Simulation summary

* NiCl2(10-14), ligand transfer Cl* + Zn(CH3)2 → CH3* + ZnCl(CH3), which hands CH3 to a top Ni atom (originally bonded to 5 Cl), 1.44 nm² cell: RPBE//r²SCAN+rVV10 (remark: not checked against measurements) E_ads of the reactant prior to reaction (more negative = stronger binding) 0.28 eV, energy of reaction from isolated reactants to desorbed products, with the surface in its most stable structure found 0.73 eV
* unpassivated GaP(110) surface, etch step *GaCl2 + HCl(g) → *GaCl2-Cl + H (on 1 P), where Cl is shared with Ga (HCl splitting its H-Cl bond; once the site has reacted with 2 HCl), 1.25 nm² slab cell: r²SCAN+rVV10 (remark: not checked against measurements) E_ads of the reactant prior to reaction (more negative = stronger binding) -0.65 eV, energy of the product relative to the separated reactants -0.94 eV
* clean Ge(111)-(2×2) with adatoms, reaction GeH3SiH3(g) → GeH2SiH3* + H* (dissociative adsorption; GeH2SiH3 goes to the Ge rest atom and H to the Ge adatom) at an adatom and the nearest rest atom (bare Ge and bare Ge), in-plane supercell area 1.66 nm²: r²SCAN+rVV10 (remark: not checked against measurements) adsorption energy before reaction, E(adsorbed) − E(separated) -0.37 eV, E(product) − E(separated reactants) -1.23 eV
* bare monoclinic HfO2(-111), reaction SiMe3(NHSiMe3) → SiMe3* + NHSiMe3* (dissociative adsorption), 1.31 nm² cell: HSE06-D3(BJ)//r²SCAN+rVV10 (remark: not checked against measurements) E(pre-reaction complex) − E(surface) − E(gas-phase reactant) -1.73 eV, E(product) − E(separated reactants) -2.53 eV
* InP(110) (clean surface), etch step *In + *PH2 + HF(g) → *In-F + PH3(g) (HF turning PH2 into PH3; once the site has reacted with 2 HF), A_cell = 1.47 nm²: r²SCAN+rVV10 (remark: not checked against measurements) E_ads = E(surface + reactant) − E(surface) − E(reactant) -0.67 eV, ΔE (separated reactants → separated products) 0.42 eV, ΔE_rxn from isolated reactants to adsorbed products (before desorption) -0.81 eV
* Si0.5Ge0.5(100) with Si–OH and Ge–H on every dimer, alternating between the two sides of the row, etch step (*Ge)2(*GeH)Si(OH) + HCl(g) → (*Ge)2SiCl(OH) + *GeH2 (HCl breaking the Si-Ge dimer bond), Si site, starting coordination 1 O (1.66 Å) + 3 Ge (2.39, 2.39, 2.46 Å), rupture of the 2.46 Å bond, lateral cell area 1.22 nm²: RPBE//r²SCAN+rVV10 (remark: not checked against measurements; one random arrangement of the alloy) E_ads = E(surface + reactant) − E(surface) − E(reactant) -0.13 eV, energy change on forming the product from the separated reactants -0.31 eV
* α-AlF3(01-12) (CN = 5 site), ligand transfer F* + Zn(CH3)2 → CH3* + ZnF(CH3), which hands CH3 to a top Al atom (originally bonded to 5 F), 1.92 nm² slab cell: RPBE//r²SCAN+rVV10 (remark: not checked against measurements) E_ads of the reactant prior to reaction (more negative = stronger binding) -0.10 eV, ΔE_rxn (separated reactants → separated products) 1.72 eV, energy of reaction from the isolated reactants to the adsorbed products, without desorption 0.65 eV, desorption energy of the product molecule 1.07 eV
* hydroxylated wurtzite ZnO(0001), with 5.6 bridging OH per nm², reaction O-ZnEt* + H2O2 → O-Zn(OEt)* + H2O (oxidant's insertion; following O-H* + ZnEt2 → O-ZnEt* + C2H6; the grafted Zn is bonded to one O and one OH of the surface), 1.08 nm² cell: HSE06-D3(BJ)//r²SCAN+rVV10 (remark: not checked against measurements; the polar slab has an unscreened field) adsorption energy before reaction, E(adsorbed) − E(separated) -1.47 eV
* beta-Si3N4 (0001) surface, 6.0 NH2/nm² + 6.0 NH/nm², reaction N-H* + Co(iPr-amd)2 → N-Co(iPr-amd)* + HiPr-amd (first ligand exchange; iPr-amd = N,N'-diisopropylacetamidinato), in-plane supercell area 1.50 nm²: RPBE//r²SCAN+rVV10 (remark: not checked against measurements; a structure isn't fully relaxed) adsorption energy before reaction, E(adsorbed) − E(separated) 0.57 eV, ΔE_rxn from the separated reactants to the separated products 1.21 eV, E_rxn at the most stable site found (separated products vs. separated reactants) 1.23 eV, energy of reaction from isolated reactants to adsorbed products, before any product desorbs 2.43 eV
* (0001) surface of LaF3, ligand transfer F* + AlCl(CH3)2 → CH3* + AlFCl(CH3), which hands CH3 to a top La atom (originally bonded to 9 F; already with 1 CH3 in place of as many F), 1.33 nm² slab cell: RPBE//r²SCAN+rVV10 (remark: not checked against measurements) E_ads of the reactant prior to reaction (more negative = stronger binding) -0.53 eV, energy of reaction from the isolated reactants to the adsorbed products, without desorption 0.95 eV
* (2×1) phase of H-covered Ge(001), reaction GaCH3(g) + H* → GaH(CH3)* (insertion in a surface bond) at a surface Sn atom next to Ge, in-plane supercell area 2.56 nm²: RPBE//r²SCAN+rVV10 (remark: not checked against measurements) adsorption energy before reaction, E(adsorbed) − E(separated) 0.01 eV, E(product) − E(separated reactants) -1.01 eV
* otherwise H-covered Si(110), reaction SiHCl3(g) → SiHCl2* + Cl* (dissociative adsorption) at two top atoms that face each other across a trough (bare Si and bare Si), 1.25 nm² cell: r²SCAN+rVV10 (remark: not checked against measurements) adsorption energy before reaction, E(adsorbed) − E(separated) -0.30 eV, E(product) − E(separated reactants) -2.18 eV
* diamond(100)-(2×1), with one H on each dimer atom, etch step (*C)CH3 + H(g) → *C• + CH4(g) (H• breaking the last C-C back bond; once the site has reacted with 2 H2), 1.01 nm² cell: r²SCAN+rVV10 (remark: not checked against measurements) E_ads of the reactant prior to reaction (more negative = stronger binding) -0.10 eV, ΔE_rxn (separated reactants → separated products) -4.00 eV, energy of reaction from the isolated reactants to the adsorbed products, without desorption -4.15 eV, desorption energy of the product molecule 0.15 eV
* PbF2(111) in the β phase, ligand transfer F* + AlCl(CH3)2 → Cl* + AlF(CH3)2, which hands Cl to a top Pb atom (originally bonded to 7 F), 1.35 nm² slab cell: r²SCAN+rVV10 (remark: not checked against measurements) E_ads of the reactant prior to reaction (more negative = stronger binding) -2.37 eV
* pristine α-quartz SiO2(0001) reconstructed to close the surface with siloxane bridges, reaction WF6 → WF5* + F* (dissociative adsorption), A_cell = 1.44 nm²: rev-vdW-DF2//r²SCAN+rVV10 (remark: not checked against measurements) E(pre-reaction complex) − E(surface) − E(gas-phase reactant) -0.21 eV, reaction energy referenced to the separated reactants, for the most favourable site found 1.38 eV
* clean AlN(0001)-(2×2) surface with Al adatoms, reaction PH3(g) → PH2* + H* (dissociative adsorption; PH2 goes to the Al rest atom and H to the Al adatom) at an adatom and the nearest rest atom (bare Al and bare Al), A_cell = 1.00 nm²: RPBE//r²SCAN+rVV10 (remark: not checked against measurements) E(pre-reaction complex) − E(surface) − E(gas-phase reactant) -0.70 eV
* bare Al(111) surface, reaction AlMe2(OiPr) → AlMe(OiPr)* + Me* (dissociative adsorption), in-plane supercell area 1.10 nm²: rev-vdW-DF2//r²SCAN+rVV10 (remark: not checked against measurements) adsorption energy before reaction, E(adsorbed) − E(separated) -1.52 eV, E(product) − E(separated reactants) -1.06 eV, reaction energy for the lowest-energy site found, from separated reactants to product -1.26 eV
* monoclinic ZrO2(-111), bare, reaction ZnEt2 → ZnEt* + Et* (dissociative adsorption), A_cell = 1.33 nm²: RPBE//r²SCAN+rVV10 (remark: not checked against measurements) E(pre-reaction complex) − E(surface) − E(gas-phase reactant) 0.53 eV, E(product) − E(separated reactants) 0.84 eV, reaction energy referenced to the separated reactants, for the most favourable site found 0.66 eV
* m-WO3(001) (clean), reaction TiCl4 → TiCl3* + Cl* (dissociative adsorption), in-plane supercell area 1.08 nm²: ωB97M-V//r²SCAN+rVV10 (remark: not checked against measurements) adsorption energy before reaction, E(adsorbed) − E(separated) -1.05 eV, E(product) − E(separated reactants) -0.72 eV, reaction energy for the lowest-energy site found, from separated reactants to product -0.91 eV
* hydroxylated α-Al2O3(0001), with 15.3 bridging OH per nm², reaction O-H* + In(NMe2)3 → O-In(NMe2)2* + HNMe2 (first ligand exchange), 1.37 nm² cell: rev-vdW-DF2//r²SCAN+rVV10 (remark: not checked against measurements) E(pre-reaction complex) − E(surface) − E(gas-phase reactant) -2.25 eV, ΔE_rxn (separated reactants → separated products) -1.49 eV, ΔE from infinitely separated reactants to infinitely separated products for the best of the sites tested -1.61 eV, E(adsorbed products before desorption) − E(separated reactants) -2.40 eV, desorption energy of the gaseous byproduct 0.91 eV
* Ta-terminated θ-TaN(0001) slab, bare, etch step HF(g) → F (on 3 Ta) + H (on 3 Ta) (HF breaking its H-F bond), 0.89 nm² slab cell: RPBE//r²SCAN+rVV10 (remark: not checked against measurements; its electronic state is in doubt; the surface is metastable, as it has a lower form) E_ads of the reactant prior to reaction (more negative = stronger binding) -0.05 eV, energy of the product relative to the separated reactants -2.68 eV
* clean AlAs(110), reaction AsH2C(CH3)3(g) → AsH2* + C(CH3)3* (dissociative adsorption; AsH2 goes to the As atom and C(CH3)3 to the Al atom) at two bonded surface atoms (bare Al and bare As), 1.36 nm² cell: HSE06-D3(BJ)//r²SCAN+rVV10 (remark: not checked against measurements) adsorption energy before reaction, E(adsorbed) − E(separated) -1.42 eV, E(product) − E(separated reactants) -1.22 eV
* ScF3(100) at its fivefold site, ligand transfer F* + TiCl4 → Cl* + TiFCl3, which hands Cl to a top Sc atom (originally bonded to 5 F), 1.62 nm² cell: ωB97M-V//r²SCAN+rVV10 (remark: not checked against measurements) E_ads of the reactant prior to reaction (more negative = stronger binding) -1.78 eV, ΔE_rxn (separated reactants → separated products) -0.25 eV, energy of reaction from the isolated reactants to the adsorbed products, without desorption -1.01 eV, desorption energy of the product molecule 0.75 eV
* In0.5Ga0.5As(110) (clean surface), etch step *InCl + HCl(g) → *InCl-Cl + H (on 1 As) (HCl splitting its H-Cl bond; once the site has reacted with 1 HCl), A_cell = 1.46 nm²: r²SCAN+rVV10 (remark: not checked against measurements; the alloy is an ordered stand-in) E_ads = E(surface + reactant) − E(surface) − E(reactant) -0.66 eV